First-principles data

With HSE, we obtain for Cr on Mg's site in MgO [Fm-3m] (charge +2, spin 1, about C2h symmetry, nucleus: Mg with 6 O at 2.06 to 2.14 Å, 3.01 Å from the atom with the most spin, mean of 8 alike) a ²⁵Mg quadrupolar coupling constant C_Q of -1.81 MHz, an EFG asymmetry (V_xx − V_yy)/V_zz of 0.85, a local spin population from Voronoi analysis of 0.002 electrons and a s-projected spin magnetization within the atom's PAW sphere of 0.001 electrons.